Simulation summary

r2SCAN run on In4Y5Ca (space group P4/mmm, no. 123) finished: shortest Y–In bond length = 3.23 Å, shortest Ca–Ca bond length = 3.71 Å
r2SCAN run on GaRh6Mo (space group P4/mmm, no. 123) finished: optical absorption per unit volume of a small spherical particle in water between 400 and 700 nm = 6.5 μm²/μm³, optical absorption per unit volume of a small spherical particle in water between 700 and 1350 nm = 2.3 μm²/μm³
r2SCAN run on Ru2ZrHf (space group Fm-3m, no. 225) finished: N(E_F) including spin-orbit coupling = 0.19 per eV per atom, cohesive energy including spin-orbit coupling = 6.75 eV/atom
r2SCAN run on ZnPdCe (space group Pnma, no. 62) finished: magnetic moment per atom = 0.4 μB/atom
r2SCAN run on Zn4PtCa2Ge3 (space group P-4m2, no. 115) finished: unscreened free-carrier plasma energy ħω_p = 4.49 eV, smallest eigenvalue of the unscreened plasma frequency tensor = 2.76 eV, lowest plasmon energy = 14.01 eV, percentage of solar radiation absorbed by an opaque slab = 45 %, visible light transmittance of a 10 nm film = 24 %, hyperbolic bandwidth = 0.00 eV
r2SCAN+U run on NpCaKBr6 (space group P-31c, no. 163) finished: average Bader charge of K = 0.87 e, average Bader charge of Ca = 1.57 e, average Bader charge of Np = 2.01 e, average Bader charge of Br = -0.74 e
r2SCAN+rVV10 run on La5As4Br (space group I4/m) finished: optical reflectivity R at 450 nm = 29 %, optical reflectivity R at 550 nm = 32 %, optical reflectivity R at 633 nm = 28 %, optical reflectivity R at 650 nm = 27 %
r2SCAN run on NiFe3Y2 (space group R-3m, no. 166) finished: hyperbolic bandwidth = 0.00 eV, avg. Im ε_inter for λ from 800 to 2500 nm = 42
r2SCAN run on Rh3S4 (space group Fd-3m, no. 227) finished: calculated electronic band gap = 0.0 eV
r2SCAN+rVV10 run on Au2Ca3Sb2 (space group C2/m, no. 12) finished: ω_p = 3.54 eV, rms electron group velocity at E_F = 6.32 ×10⁵ m/s, ρ_0 × λ = 27.5 ×10⁻¹⁶ Ω m², ħω_p,min = 1.70 eV, maximum plasma frequency = 4.92 eV, product of resistivity and electron mean free path along the most favourable axis = 15.2 ×10⁻¹⁶ Ω m²
HSE06 run on trigonal BiPO4 finished: calculated minimum direct band gap = 5.90 eV, calculated band gap with SOC = 4.94 eV, calculated spin-orbit-corrected direct band-gap energy = 4.99 eV; vs measured: BiPO4 (phase not stated): optical gap 4.2 eV (Tauc-type extrapolation, hydrothermal powder, UV-Vis diffuse reflectance)
r2SCAN run on Sc2Pr2BaO7 (space group P4_2/mnm, no. 136) finished: basal-plane hole effective mass = 7.1 m_e, hole effective mass along c = 7.8 m_e
r2SCAN run on InNi2Ac2 (space group Cmmm, no. 65) finished: formation enthalpy = -0.4 eV/atom
HSE06 run on Tl2CaHgF6 (space group P-1) finished: calculated minimum direct band gap = 4.35 eV, calculated band gap with SOC = 4.27 eV, calculated spin-orbit-corrected direct band-gap energy = 4.27 eV
r2SCAN run on AlGa2Au4Sr (space group R-3m, no. 166) finished: Fermi-level density of states = 0.28 per eV per atom
r2SCAN run on Au3Zn4Ga (space group P4/mmm) finished: average QTAIM atomic volume of Au = 20.4 Å3, average QTAIM atomic volume of Zn = 12.3 Å3, average QTAIM atomic volume of Ga = 15.2 Å3
r2SCAN run on Au9AgMg2 (space group P4/mmm, no. 123) finished: optical reflectivity R at 450 nm = 50 %, optical reflectivity R at 550 nm = 65 %, optical reflectivity R at 633 nm = 84 %, optical reflectivity R at 650 nm = 86 %
r2SCAN run on LaNiRhSbP (space group P4/nmm) finished: formation enthalpy = -0.9 eV/atom
r2SCAN run on Au2Ba3Si4 (space group C2/m, no. 12) finished: avg. Im ε_inter for λ from 800 to 2500 nm = 18
r2SCAN+rVV10 run on SrRa2S3 (space group P-3m1, no. 164) finished: formation enthalpy = -2.3 eV/atom
r2SCAN run on Ba3DyRu2O9 (space group P63/mmc) finished: ab-plane effective electron mass = 6.5 m_e
r2SCAN+rVV10 run on SnLa3N (space group P6_3/mmc, no. 194) finished: optical reflectivity R at 450 nm = 38 %, optical reflectivity R at 550 nm = 37 %, optical reflectivity R at 633 nm = 41 %, optical reflectivity R at 650 nm = 42 %
r2SCAN run on Np3NaK4O12 (space group Im-3m, no. 229) finished: cell volume per atom = 16 A^3/atom
r2SCAN run on TiZnAl (space group Imma) finished: asymptotic Curie temperature = 295 K